DFT results

Task: estimate the DFT-r2SCAN result for a Ga dopant on a Mo site (GaMo) in IrMo3 (Pm-3n) (on 1 of 24 sublattice sites).
Answer: energy of substitution -0.13 eV

Task: estimate the DFT-HSE06 result for the (0 0 1) face of Bi2SeTe2 (P21/m) (t_film = 11.9 Å).
Answer: mean nearest-neighbour distance 2.863 Å, slab thickness between the outermost nuclei 9.588 Å and smallest interatomic separation 2.822 Å

Task: estimate the SevenNet-0 (machine-learned potential) result for a neutral Sb vacancy in a sheet of MgSb2F8 (33-atom cell, from the pure elements).
Answer: defect formation enthalpy ΔHf 5.27 eV

Q: What does PET-MAD-S 1.6 (machine-learned potential) give for the (1 0 0) face of CuGa2LaZn (I-4m2) (t_film = 6.4 Å)?
A: The surface formation energy is 1.30 J m-2.

Task: estimate the HISS result for the (10-10) face of AsBi2Se (R-3m) (t_film = 10.6 Å) (remark: doubtful: it includes the strain energy of another functional's geometry).
Answer: surface formation energy 0.07 J m-2

Task: estimate the DFT-PBEsol result for Ba2O6ReZn (Fm-3m) (remark: doubtful: the moment doesn't fit the electron count, so bands are partly filled on this k-mesh).
Answer: calculated width of the largest electronic gap close to EF 1.962 eV and calculated highest occupied to lowest unoccupied eigenvalue gap 0.000 eV

Q: What does GFN1-xTB (tight binding) give for a sheet of Zr3S2Se3Te?
A: The calculated width of the largest electronic gap close to EF is 0.343 eV and the calculated highest occupied to lowest unoccupied eigenvalue gap is 0.343 eV.

Q: What does DFT-PBEsol give for the (10-10) face of FeHf2Mn3 (P63/mmc) (t_film = 4.2 Å)?
A: The net magnetic moment μ is 1.39 μB/atom.